Compound & System & Theory & Remark & Highest filled level relative to the polar Pca21 phase's (aligned at the anions) [eV] & Lowest empty level relative to the polar Pca21 phase's (aligned at the anions) [eV] \\
\hline
monoclinic (P21/c) ZrO2 where Y and Gd occupy 6.25% and 6.25% of the cation sites and compensating vacancies occupy 3.12% of the O sites & stress-free, one quasi-random Zr28Y2Gd2O62 cell & HSE06 on r2SCAN+rVV10 geometries & not checked against measurements; a more distorted form of the stress-free polar phase is lower; 4f levels left out & -0.05 & 0.04 \\
monoclinic (P21/c) ZrO2 with Sc on 12.5% of the cation sites and Ta on 12.5% of the cation sites & stress-free, one quasi-random Zr24Sc4Ta4O64 cell & HSE06 on r2SCAN+rVV10 geometries & not checked against measurements & -0.01 & -0.24 \\
non-polar orthorhombic (Pbcn) HfO2 with Mo on 6.25% of the cation sites and charge-compensating vacancies on 3.12% of the cation sites & stress-free, one quasi-random Hf29Mo2O64 cell & HSE06 on r2SCAN+rVV10 geometries & not checked against measurements & -0.33 & 0.25 \\
O-deficient Si-doped monoclinic HfO2 (P21/c), 3.12% of cations replaced by Si and 1.56% of O sites vacant without charge compensation & stress-free, one quasi-random Hf31SiO63 cell & HSE06 on r2SCAN+rVV10 geometries & not checked against measurements & -1.24 & -0.57 \\
ZrO2 in the antipolar Pbca structure with a cation-site Sn doping level of 18.8% & stress-free, one quasi-random Zr26Sn6O64 cell & HSE06 on r2SCAN+rVV10 geometries & not checked against measurements & -0.10 & -0.23 \\
Lu-Ta co-doped m-Hf0.5Zr0.5O2 (P21/c), 3.12 cat% Lu and 3.12 cat% Ta & stress-free, one quasi-random Hf15Zr15LuTaO64 cell & HSE06 on r2SCAN+rVV10 geometries & not checked against measurements & 0.02 & -0.11 \\
monoclinic (P21/c) Hf0.5Zr0.5O2 where La and Ge occupy 6.25% and 3.12% of the cation sites and compensating vacancies occupy 1.56% of the O sites & stress-free, one quasi-random Zr15Hf14La2GeO63 cell & HSE06 on r2SCAN+rVV10 geometries & not checked against measurements & 0.01 & 0.07 \\
monoclinic (P21/c) ZrO2 with Al on 6.25% of the cation sites and Ta on 6.25% of the cation sites & stress-free, one quasi-random Zr28Al2Ta2O64 cell & HSE06 on r2SCAN+rVV10 geometries & not checked against measurements & 0.02 & -0.19 \\
aluminum and tantalum co-doped HfO2, antipolar orthorhombic phase (Pbca), at 12.5% and 12.5% of cation sites, respectively & stress-free, one quasi-random Hf24Al4Ta4O64 cell & HSE06 on r2SCAN+rVV10 geometries & not checked against measurements & -0.05 & -0.26 \\
antipolar orthorhombic (Pbca) ZrO2 with Si on 3.12% of the cation sites and uncompensated vacancies on 1.56% of the O sites & stress-free, one quasi-random Zr31SiO63 cell & HSE06 on r2SCAN+rVV10 geometries & not checked against measurements & -1.13 & -0.25 \\
monoclinic (P21/c) ZrO2 with Mg on 9.38% of the cation sites and compensating vacancies on 4.69% of the O sites & stress-free, one quasi-random Zr29Mg3O61 cell & HSE06 on r2SCAN+rVV10 geometries & not checked against measurements; a more distorted form of the stress-free polar phase is lower & -0.12 & -0.15 \\
antipolar Pbca ZrO2 co-doped with 6.25% Al and 6.25% Ga on the cation sublattice and charge-compensated by 3.12% vacancies on the O sublattice & stress-free, one quasi-random Zr28Al2Ga2O62 cell & HSE06 on r2SCAN+rVV10 geometries & not checked against measurements; the polar phase is strongly distorted & 0.02 & -0.10 \\
tetragonal (P42/nmc) ZrO2 with Ce on 6.25% of the cation sites & stress-free, one quasi-random Zr30Ce2O64 cell & HSE06 on r2SCAN+rVV10 geometries & not checked against measurements & -0.20 & 0.10 \\
antipolar orthorhombic (Pbca) HfO2 with Y on 6.25% of the cation sites and F on 3.12% of the anion sites & stress-free, one quasi-random Hf30Y2O62F2 cell & HSE06 on r2SCAN+rVV10 geometries & not checked against measurements & -0.11 & -0.20 \\
P21/c-phase Hf0.75Zr0.25O2 with an uncompensated oxygen-vacancy concentration of 4.69% of oxygen sites & stress-free, one quasi-random Hf24Zr8O61 cell & HSE06 on r2SCAN+rVV10 geometries & not checked against measurements & 0.07 & -0.02 \\
Pbca HfO2 doped with 6.25% Y on the cation sublattice, with 1.56% charge-compensating plus 3.12% uncompensated vacancies on the O sublattice & stress-free, one quasi-random Hf30Y2O61 cell & HSE06 on r2SCAN+rVV10 geometries & not checked against measurements; an electronic state is unsure & 0.11 & 0.74 \\
P42/nmc ZrO2 containing 3.12 cation% Y, 3.12 cation% Ga and compensating vacancies on 1.56% of O sites & stress-free, one quasi-random Zr30YGaO63 cell & HSE06 on r2SCAN+rVV10 geometries & not checked against measurements & -0.17 & 0.39 \\
tetragonal (P42/nmc) Hf0.5Zr0.5O2 with Y on 6.25% of the cation sites, compensating vacancies on 1.56% of the O sites and uncompensated vacancies on 1.56% of the O sites & stress-free, one quasi-random Hf15Zr15Y2O62 cell & HSE06 on r2SCAN+rVV10 geometries & not checked against measurements & 0.42 & 0.74 \\
non-polar orthorhombic HfO2 (space group Pbcn) doped with 3.12 cat.% Si & stress-free, one quasi-random Hf31SiO64 cell & HSE06 on r2SCAN+rVV10 geometries & not checked against measurements & -0.25 & -0.13 \\
yttrium-doped HfO2, antipolar orthorhombic phase (Pbca), 18.8% of cation sites doped, 4.69% of oxygen sites vacant as compensation & stress-free, one quasi-random Hf26Y6O61 cell & HSE06 on r2SCAN+rVV10 geometries & not checked against measurements; the polar phase is strongly distorted; a more distorted form of the stress-free antipolar phase is lower & -0.14 & -0.09 \\
Sc-Nb co-doped m-HfO2 (P21/c), 12.5 cat% Sc and 12.5 cat% Nb & stress-free, one quasi-random Hf24Sc4Nb4O64 cell & HSE06 on r2SCAN+rVV10 geometries & not checked against measurements & 0.03 & -0.18 \\
lutetium-doped Hf0.5Zr0.5O2, antipolar orthorhombic phase (Pbca), 12.5% of cation sites doped, 3.12% of oxygen sites vacant as compensation & stress-free, one quasi-random Hf14Zr14Lu4O62 cell & HSE06 on r2SCAN+rVV10 geometries & not checked against measurements & -0.07 & -0.07 \\
P42/nmc ZrO2 containing 6.25 cation% Al, 6.25 cation% Y and compensating vacancies on 3.12% of O sites & stress-free, one quasi-random Zr28Al2Y2O62 cell & HSE06 on r2SCAN+rVV10 geometries & not checked against measurements; a more distorted form of the stress-free polar phase is lower & -0.07 & 0.53 \\
indium-doped ZrO2, antipolar orthorhombic phase (Pbca), 12.5% of cation sites doped, 3.12% of oxygen sites vacant as compensation & stress-free, one quasi-random Zr28In4O62 cell & HSE06 on r2SCAN+rVV10 geometries & not checked against measurements & -0.09 & 0.13 \\